Compound; Space group; System; Functional; Nearest-neighbor Ta-P distance (charge state +2) [Å]; Δr(Ta) from the lattice site, q = +2 [Å]; Nearest-neighbor Ta-P distance (charge state +1) [Å]; Δr(Ta) from the lattice site, q = +1 [Å]; Nearest-neighbor Ta-P distance (charge state 0) [Å]; Δr(Ta) from the lattice site, q = 0 [Å]
ordered In0.25Al0.75P; P-43m, #215; Ta replacing Al (Ta_{Al}), atomically ordered alloy; HSE; 2.40; 0.01; 2.42; 0.01; 2.45; 0.01